First-principles data

| crystal | system | theory | remark | activation energy for diffusion [eV] |
|---|---|---|---|---|
| an extra F atom in amorphous TiSi | in one cell, at the highest saddle of the easiest endless path, with nearby atoms Si 1.93, Ti 2.13, Ti 2.37, Ti 2.54 Å away, without zero-point energy | PBEsol on rescaled r2SCAN geometries | not checked against measurements; a site's energy may be too low, if the glass itself settled; a most stable site has a host atom moved to another place, and a lower one may have been missed; for H in metallic glasses such barriers are mostly above the measured ones; a learned potential made the glass | 2.02 |
| one additional F atom incorporated in an amorphous Ta4N5 matrix | in one cell, at the highest saddle of the easiest endless path, with nearby atoms Ta 2.01, Ta 2.09, N 2.18, Ta 2.31 Å away, without zero-point energy | r²SCAN | not checked against measurements; a most stable site has a host atom moved to another place, and a lower one may have been missed; an unconverged hop may be higher; for H in metallic glasses such barriers are mostly above the measured ones; a learned potential made the glass | 2.67 |
| an extra O atom in amorphous Ta2N | mean over cells, without zero-point energy | RPBE on rescaled r2SCAN geometries | not checked against measurements; the glass itself settled at a site, which makes this unsure; a most stable site has a host atom moved to another place, and a lower one may have been missed; for H in metallic glasses such barriers are mostly above the measured ones; a learned potential made the glass | 1.88 |
| one additional Cl atom incorporated in an amorphous MoN matrix | avg. over cells, w/o ZPE | PBEsol on rescaled r2SCAN geometries | not checked against measurements; a site's energy may be too low, if the glass itself settled; a most stable site has a host atom moved to another place, and a lower one may have been missed; the glass itself settled at a site, which makes this unsure; leaves out a cell with no converged saddle; for H in metallic glasses such barriers are mostly above the measured ones; a learned potential made the glass | 4.46 |